Computed values

With the study of doping limits (r2SCAN, against HSE06's band edges), we obtain for orthorhombic CdGe2O5 (Cmcm, #63) a p-type doping limit above the valence-band top of 1.58 eV.